Relaxed structures from a DFT study of the etch step (*Si)(*SiH)2Si• + SF4(g) → (*Si)(*SiH)2SiF + SF3(g) (the dangling bond taking F from SF4) on Si(110), with one H on each top Si atom

They can include metastable forms, forms that only their symmetry keeps from distorting, and reference structures, such as a clean host or a free molecule. Many lattices were held, and may come from another functional. Learned potentials proposed many of the starting structures, and made any amorphous part.

A slab (4 F, 23 H, 1 S and 60 Si atoms, net moment 1 μB), relaxed in r2SCAN+rVV10 with the first 24 atoms held:
88
Lattice="11.531 0 0 0 10.8715 0 0 0 27.5" pbc="T T F"
H 0 0.874 6
H 3.844 0.874 6
H 7.687 0.874 6
H 1.922 3.203 6
H 5.766 3.203 6
H 9.609 3.203 6
H 0 6.309 6
H 3.844 6.309 6
H 7.687 6.309 6
H 1.922 8.639 6
H 5.766 8.639 6
H 9.609 8.639 6
Si 0 0 7.214
Si 3.844 0 7.214
Si 7.687 0 7.214
Si 1.922 4.077 7.214
Si 5.766 4.077 7.214
Si 9.609 4.077 7.214
Si 0 5.436 7.214
Si 3.844 5.436 7.214
Si 7.687 5.436 7.214
Si 1.922 9.513 7.214
Si 5.766 9.513 7.214
Si 9.609 9.513 7.214
Si 0 1.363 9.123
Si 3.844 1.36 9.126
Si 7.686 1.36 9.125
Si 1.924 2.717 9.124
Si 5.765 2.717 9.132
Si 9.607 2.717 9.125
Si 0 6.797 9.124
Si 3.846 6.794 9.127
Si 7.684 6.795 9.124
Si 1.923 8.153 9.125
Si 5.764 8.156 9.13
Si 9.607 8.153 9.124
Si -0.001 0.007 11.039
Si 3.844 0.007 11.047
Si 7.684 0.005 11.045
Si 1.924 4.075 11.041
Si 9.607 4.076 11.041
Si 0 5.427 11.033
Si 3.846 5.434 11.047
Si 7.683 5.434 11.04
Si 1.92 9.52 11.037
Si 5.763 9.517 11.049
Si 9.609 9.521 11.034
Si 5.765 4.073 11.062
Si 3.843 6.811 12.95
Si 7.686 6.816 12.936
Si 11.53 6.785 12.943
Si 1.91 8.151 12.943
Si 9.62 8.151 12.937
Si 3.832 1.353 12.978
Si 7.695 1.353 12.973
Si 11.53 1.359 12.963
Si 1.918 2.721 12.96
Si 5.764 2.701 13
Si 9.608 2.72 12.961
Si 5.764 8.176 12.982
Si 5.762 4.195 14.815
Si 9.622 9.496 14.849
Si 1.91 4.087 14.869
Si 9.605 4.092 14.866
Si 11.526 5.435 14.863
Si 3.807 5.463 14.874
Si 7.712 5.473 14.857
Si 1.914 9.5 14.854
Si 5.768 9.543 14.905
Si 7.718 10.849 14.874
Si 0.001 10.85 14.862
Si 3.82 10.853 14.883
H 7.822 0.848 16.075
H 11.529 0.843 16.081
H 3.73 0.852 16.086
H 1.902 3.218 16.081
H 9.586 3.231 16.087
H 3.828 6.333 16.084
H 11.525 6.312 16.071
H 7.708 6.354 16.059
H 1.903 8.622 16.063
H 9.628 8.619 16.058
H 5.769 8.653 16.104
F 5.788 1.771 17.039
F 4.311 3.439 17.439
S 5.898 3.42 17.35
F 5.882 5.045 17.764
F 6.039 3.066 18.918

A slab (4 F, 23 H, 1 S and 60 Si atoms, net moment 1 μB), relaxed in r2SCAN+rVV10 with the first 24 atoms held:
88
Lattice="11.531 0 0 0 10.8715 0 0 0 27.5" pbc="T T F"
H 0 0.874 6
H 3.844 0.874 6
H 7.687 0.874 6
H 1.922 3.203 6
H 5.766 3.203 6
H 9.609 3.203 6
H 0 6.309 6
H 3.844 6.309 6
H 7.687 6.309 6
H 1.922 8.639 6
H 5.766 8.639 6
H 9.609 8.639 6
Si 0 0 7.214
Si 3.844 0 7.214
Si 7.687 0 7.214
Si 1.922 4.077 7.214
Si 5.766 4.077 7.214
Si 9.609 4.077 7.214
Si 0 5.436 7.214
Si 3.844 5.436 7.214
Si 7.687 5.436 7.214
Si 1.922 9.513 7.214
Si 5.766 9.513 7.214
Si 9.609 9.513 7.214
Si 3.841 1.359 9.127
Si 7.687 1.359 9.127
Si 11.53 1.359 9.126
Si 1.92 2.717 9.127
Si 5.764 2.715 9.122
Si 9.608 2.718 9.127
Si 3.841 6.798 9.123
Si 7.686 6.798 9.124
Si 11.529 6.795 9.126
Si 1.919 8.154 9.126
Si 5.764 8.155 9.126
Si 9.609 8.154 9.126
Si 3.841 0 11.045
Si 7.686 0 11.045
Si 11.529 0.001 11.044
Si 1.919 4.077 11.044
Si 5.763 4.083 11.032
Si 9.607 4.078 11.045
Si 3.84 5.437 11.037
Si 7.686 5.437 11.039
Si 11.529 5.436 11.044
Si 1.919 9.513 11.043
Si 5.763 9.515 11.045
Si 9.608 9.513 11.044
Si 5.761 2.713 12.942
Si 3.838 1.356 12.966
Si 7.686 1.357 12.965
Si 11.528 1.361 12.963
Si 1.92 2.719 12.963
Si 9.605 2.719 12.963
Si 3.844 6.798 12.951
Si 7.68 6.8 12.953
Si 11.529 6.794 12.963
Si 1.918 8.154 12.961
Si 5.761 8.161 12.967
Si 9.608 8.153 12.962
Si 5.758 4.102 14.832
Si 1.919 4.086 14.873
Si 9.607 4.086 14.874
Si 3.832 5.44 14.868
Si 7.689 5.434 14.867
Si 11.529 5.427 14.873
Si 1.92 9.522 14.869
Si 5.762 9.521 14.882
Si 9.604 9.522 14.869
Si 3.841 10.864 14.88
Si 7.683 10.864 14.878
Si 11.528 10.861 14.868
H 3.834 0.869 16.088
H 7.691 0.869 16.087
H 11.527 0.861 16.081
F 5.756 3.134 16.142
H 1.924 3.219 16.09
H 9.6 3.22 16.091
H 0 6.298 16.087
H 3.841 6.324 16.072
H 7.671 6.307 16.08
H 1.91 8.647 16.081
H 5.763 8.641 16.091
H 9.608 8.648 16.081
F 4.382 4.619 18.382
F 5.776 6.394 18.391
S 5.922 4.743 18.7
F 5.851 3.204 19.343

A slab (4 F, 23 H, 1 S and 60 Si atoms, net moment 1 μB), relaxed in r2SCAN+rVV10 with the first 24 atoms held:
88
Lattice="11.531 0 0 0 10.8715 0 0 0 27.5" pbc="T T F"
H 0 0.874 6
H 3.844 0.874 6
H 7.687 0.874 6
H 1.922 3.203 6
H 5.766 3.203 6
H 9.609 3.203 6
H 0 6.309 6
H 3.844 6.309 6
H 7.687 6.309 6
H 1.922 8.639 6
H 5.766 8.639 6
H 9.609 8.639 6
Si 0 0 7.214
Si 3.844 0 7.214
Si 7.687 0 7.214
Si 1.922 4.077 7.214
Si 5.766 4.077 7.214
Si 9.609 4.077 7.214
Si 0 5.436 7.214
Si 3.844 5.436 7.214
Si 7.687 5.436 7.214
Si 1.922 9.513 7.214
Si 5.766 9.513 7.214
Si 9.609 9.513 7.214
Si 0.001 1.361 9.124
Si 3.846 1.361 9.126
Si 7.686 1.36 9.126
Si 1.923 2.716 9.124
Si 5.766 2.719 9.131
Si 9.609 2.716 9.123
Si 0.001 6.797 9.122
Si 3.846 6.794 9.127
Si 7.686 6.794 9.127
Si 1.924 8.153 9.126
Si 5.766 8.154 9.127
Si 9.608 8.153 9.126
Si 0.001 0.003 11.041
Si 3.848 0.005 11.045
Si 7.685 0.005 11.045
Si 1.921 4.074 11.04
Si 9.611 4.074 11.038
Si 0.001 5.434 11.034
Si 3.842 5.431 11.045
Si 7.69 5.431 11.044
Si 1.925 9.521 11.037
Si 5.766 9.513 11.046
Si 9.608 9.521 11.036
Si 5.765 4.076 11.058
Si 0.001 6.807 12.937
Si 1.918 8.163 12.95
Si 9.615 8.163 12.949
Si 0.001 1.356 12.963
Si 3.835 1.353 12.975
Si 7.699 1.353 12.974
Si 1.918 2.72 12.96
Si 5.767 2.698 12.986
Si 9.615 2.72 12.958
Si 3.836 6.8 12.953
Si 7.697 6.8 12.952
Si 5.767 8.145 12.961
Si 5.768 4.189 14.796
Si 0.002 5.454 14.843
Si 1.898 4.086 14.867
Si 9.637 4.086 14.865
Si 3.807 5.444 14.876
Si 7.729 5.444 14.875
Si 1.916 9.511 14.869
Si 5.767 9.506 14.869
Si 9.616 9.511 14.869
Si 3.842 10.842 14.873
Si 7.69 10.843 14.873
Si 0.001 10.861 14.873
H 3.845 0.833 16.09
H 7.688 0.834 16.089
H 0 0.86 16.086
H 1.838 3.22 16.076
H 9.697 3.218 16.073
H 0 6.323 16.058
H 3.841 6.312 16.089
H 7.695 6.312 16.088
H 1.913 8.628 16.074
H 5.767 8.634 16.082
H 9.619 8.629 16.074
S 5.769 3.069 17.104
F 4.092 3.111 17.181
F 7.447 3.118 17.176
F 5.767 4.529 17.735
F 5.773 2.387 18.578

A slab (4 F, 23 H, 1 S and 60 Si atoms, net moment 1 μB), relaxed in r2SCAN+rVV10 with the first 24 atoms held:
88
Lattice="11.531 0 0 0 10.8715 0 0 0 27.5" pbc="T T F"
H 0 0.874 6
H 3.844 0.874 6
H 7.687 0.874 6
H 1.922 3.203 6
H 5.766 3.203 6
H 9.609 3.203 6
H 0 6.309 6
H 3.844 6.309 6
H 7.687 6.309 6
H 1.922 8.639 6
H 5.766 8.639 6
H 9.609 8.639 6
Si 0 0 7.214
Si 3.844 0 7.214
Si 7.687 0 7.214
Si 1.922 4.077 7.214
Si 5.766 4.077 7.214
Si 9.609 4.077 7.214
Si 0 5.436 7.214
Si 3.844 5.436 7.214
Si 7.687 5.436 7.214
Si 1.922 9.513 7.214
Si 5.766 9.513 7.214
Si 9.609 9.513 7.214
Si 0 1.362 9.124
Si 3.845 1.36 9.125
Si 7.686 1.36 9.125
Si 1.924 2.717 9.124
Si 5.766 2.718 9.131
Si 9.608 2.717 9.124
Si 0 6.797 9.123
Si 3.846 6.794 9.127
Si 7.684 6.794 9.127
Si 1.923 8.153 9.125
Si 5.766 8.155 9.129
Si 9.608 8.152 9.125
Si 0 0.004 11.04
Si 3.846 0.004 11.044
Si 7.686 0.004 11.044
Si 1.922 4.077 11.039
Si 9.609 4.077 11.038
Si 0 5.432 11.033
Si 3.845 5.435 11.047
Si 7.686 5.435 11.047
Si 1.922 9.519 11.036
Si 5.766 9.515 11.048
Si 9.609 9.519 11.036
Si 5.765 4.076 11.058
Si 0 6.795 12.943
Si 1.914 8.156 12.945
Si 9.617 8.156 12.946
Si 0 1.358 12.961
Si 3.831 1.353 12.97
Si 7.7 1.353 12.97
Si 1.918 2.723 12.957
Si 5.766 2.692 12.987
Si 9.614 2.722 12.956
Si 3.841 6.808 12.953
Si 7.691 6.808 12.953
Si 5.766 8.165 12.976
Si 5.766 4.18 14.803
Si 1.907 4.084 14.869
Si 9.626 4.082 14.867
Si 0.001 5.44 14.854
Si 3.813 5.447 14.87
Si 7.721 5.445 14.87
Si 1.912 9.505 14.859
Si 5.765 9.538 14.889
Si 9.617 9.507 14.86
Si 0 10.857 14.867
Si 3.822 10.854 14.875
Si 7.707 10.855 14.875
H 0 0.852 16.083
H 3.76 0.856 16.08
H 7.766 0.859 16.08
H 1.88 3.211 16.075
H 9.656 3.208 16.072
H -0.001 6.315 16.065
H 3.849 6.314 16.085
H 7.685 6.31 16.086
H 1.908 8.626 16.067
H 9.622 8.628 16.068
H 5.766 8.656 16.095
F 5.752 2.016 17.1
F 4.092 3.524 17.439
F 7.451 3.482 17.416
S 5.772 3.575 17.385
F 5.78 3.354 18.98

A slab (4 F, 23 H, 1 S and 60 Si atoms, net moment 1 μB), relaxed in r2SCAN+rVV10 with the first 24 atoms held:
88
Lattice="11.531 0 0 0 10.8715 0 0 0 27.5" pbc="T T F"
H 0 0.874 6
H 3.844 0.874 6
H 7.687 0.874 6
H 1.922 3.203 6
H 5.766 3.203 6
H 9.609 3.203 6
H 0 6.309 6
H 3.844 6.309 6
H 7.687 6.309 6
H 1.922 8.639 6
H 5.766 8.639 6
H 9.609 8.639 6
Si 0 0 7.214
Si 3.844 0 7.214
Si 7.687 0 7.214
Si 1.922 4.077 7.214
Si 5.766 4.077 7.214
Si 9.609 4.077 7.214
Si 0 5.436 7.214
Si 3.844 5.436 7.214
Si 7.687 5.436 7.214
Si 1.922 9.513 7.214
Si 5.766 9.513 7.214
Si 9.609 9.513 7.214
Si 3.846 1.358 9.126
Si 7.688 1.36 9.126
Si 11.529 1.363 9.123
Si 1.925 2.714 9.124
Si 5.767 2.716 9.131
Si 9.607 2.719 9.126
Si 0 6.796 9.124
Si 3.847 6.797 9.119
Si 7.685 6.794 9.129
Si 1.923 8.154 9.125
Si 5.767 8.157 9.131
Si 9.607 8.154 9.125
Si 3.846 0.005 11.048
Si 7.686 0.011 11.05
Si 11.528 0.009 11.042
Si 1.927 4.072 11.04
Si 9.609 4.075 11.045
Si 0.005 5.423 11.031
Si 3.848 5.433 11.029
Si 7.683 5.43 11.049
Si 1.917 9.525 11.034
Si 9.608 9.518 11.038
Si 5.765 4.069 11.06
Si 5.77 9.52 11.05
Si 0.008 6.775 12.943
Si 3.843 6.826 12.912
Si 9.625 8.129 12.931
Si 1.91 8.157 12.937
Si 0.003 1.361 12.968
Si 3.836 1.356 12.977
Si 7.697 1.356 12.983
Si 1.923 2.726 12.968
Si 5.762 2.708 13.004
Si 9.611 2.722 12.967
Si 7.683 6.8 12.957
Si 5.77 8.177 12.981
Si 5.728 4.207 14.816
Si 3.799 5.511 14.84
Si 9.64 9.472 14.834
Si 1.923 4.106 14.872
Si 9.607 4.083 14.881
Si 7.702 5.449 14.891
Si 11.524 5.433 14.871
Si 1.925 9.5 14.856
Si 5.784 9.545 14.906
Si 0.007 10.843 14.861
Si 7.748 10.832 14.87
Si 3.833 10.852 14.879
H 3.808 6.432 16.008
H 7.91 0.8 16.082
H 11.52 0.828 16.085
H 3.742 0.856 16.084
H 1.963 3.246 16.093
H 9.608 3.215 16.096
H 7.692 6.333 16.093
H 11.525 6.32 16.073
H 1.915 8.62 16.063
H 9.642 8.604 16.05
H 5.775 8.655 16.105
F 6.06 1.743 16.904
S 5.195 3.147 17.232
F 4.425 4.559 17.714
F 6.551 3.782 17.756
F 4.839 2.522 18.674

A slab (4 F, 23 H, 1 S and 60 Si atoms, net moment 1 μB), relaxed in r2SCAN+rVV10 with the first 24 atoms held:
88
Lattice="11.531 0 0 0 10.8715 0 0 0 27.5" pbc="T T F"
H 0 0.874 6
H 3.844 0.874 6
H 7.687 0.874 6
H 1.922 3.203 6
H 5.766 3.203 6
H 9.609 3.203 6
H 0 6.309 6
H 3.844 6.309 6
H 7.687 6.309 6
H 1.922 8.639 6
H 5.766 8.639 6
H 9.609 8.639 6
Si 0 0 7.214
Si 3.844 0 7.214
Si 7.687 0 7.214
Si 1.922 4.077 7.214
Si 5.766 4.077 7.214
Si 9.609 4.077 7.214
Si 0 5.436 7.214
Si 3.844 5.436 7.214
Si 7.687 5.436 7.214
Si 1.922 9.513 7.214
Si 5.766 9.513 7.214
Si 9.609 9.513 7.214
Si 0 1.362 9.124
Si 3.845 1.36 9.125
Si 7.687 1.36 9.125
Si 1.923 2.717 9.124
Si 5.766 2.717 9.129
Si 9.608 2.717 9.124
Si 0 6.796 9.123
Si 3.846 6.794 9.126
Si 7.685 6.794 9.126
Si 1.923 8.152 9.125
Si 5.765 8.155 9.128
Si 9.608 8.152 9.125
Si 0 0.003 11.04
Si 3.845 0.002 11.043
Si 7.686 0.002 11.043
Si 1.922 4.076 11.039
Si 9.609 4.076 11.039
Si 0 5.431 11.034
Si 3.844 5.434 11.045
Si 7.687 5.434 11.045
Si 1.922 9.518 11.036
Si 5.765 9.514 11.048
Si 9.609 9.518 11.036
Si 5.765 4.075 11.055
Si 0 6.795 12.943
Si 1.914 8.155 12.946
Si 9.617 8.155 12.947
Si 0 1.357 12.96
Si 3.831 1.352 12.969
Si 7.7 1.351 12.968
Si 1.918 2.721 12.957
Si 5.766 2.691 12.981
Si 9.613 2.721 12.956
Si 3.841 6.806 12.952
Si 7.69 6.807 12.952
Si 5.765 8.164 12.976
Si 5.766 4.176 14.794
Si 1.906 4.082 14.868
Si 9.625 4.082 14.867
Si 0 5.439 14.853
Si 3.814 5.443 14.869
Si 7.718 5.443 14.868
Si 1.914 9.505 14.859
Si 5.766 9.536 14.888
Si 9.617 9.506 14.86
Si 0 10.856 14.866
Si 3.824 10.854 14.874
Si 7.706 10.854 14.874
H 0.002 0.851 16.082
H 3.767 0.857 16.079
H 7.762 0.859 16.078
H 1.88 3.209 16.075
H 9.652 3.208 16.073
H 3.854 6.307 16.086
H 7.679 6.306 16.086
H 11.529 6.311 16.066
H 1.911 8.627 16.068
H 9.62 8.628 16.069
H 5.766 8.654 16.095
F 5.761 2.025 17.113
F 7.45 3.495 17.448
S 5.769 3.58 17.411
F 4.088 3.511 17.453
F 5.771 3.352 19.002
